First-principles data

Calculations on Cd on Al's site in α-Al2O3 (space group R-3c) (charge 0, spin 1/2, about C1 symmetry, nucleus: Al with 6 O at 1.84 to 1.97 Å, 1.89 Å from the atom with the most spin) with DD-PBE0 on HSE06 geometries (remark: the isotropic part lacks core polarization) yield a ²⁷Al isotropic hyperfine coupling constant of -10.0 MHz and a b(²⁷Al) = (A_∥ − A_iso)/2 of 0.37 MHz.

Calculations on a pair made of Y incorporated on the Al sublattice and a H interstitial defect in aluminum nitride (charge 0, spin 1/2, about Cs symmetry, nucleus: Al with 4 N at 1.88 to 1.89 Å, 3.9 Å from the atom with the most spin, mean of 2 alike) with DD-PBE0 on HSE06 geometries (remark: this charge is never the stable one; the isotropic part lacks core polarization) yield a ²⁷Al isotropic hyperfine coupling constant of 29.7 MHz and a b(²⁷Al) = (A_∥ − A_iso)/2 of 3.39 MHz.